Calculated properties

triclinic Cd₂N₂Se₃S₃ (space group P1)
functional: rVV10
density of electronic states g(E) within roughly 0.4 eV on either side of the Fermi level: 0.204 states/eV per atom
G_H: 14.29 GPa
Hill-averaged Young's modulus: 38.36 GPa
highest Gamma-point phonon wavenumber of the calculated cell: 730.9 cm⁻¹
ΔH_mix relative to CdNSe₃ (R-3) and CdNS₃ (R-3): -4.763 meV per atom
polycrystalline Poisson's ratio ν (Hill average): 0.342

hexagonal hafnium ditelluride (space group P6₃mc)
functional: rVV10
remark: without LO-TO splitting
highest Γ-point phonon frequency: 174 cm⁻¹

orthorhombic HfRu₂TiO₈ (space group Cmm2), fixed HfZr₂TiO₈ cell
functional: HLE17
theoretical band gap E_g: 0.00 eV

manganese aluminum boride MAB phase, +2% (001) biaxial strain
functional: r²SCAN
magnetic moment per atom: 0.21 Bohr magnetons per atom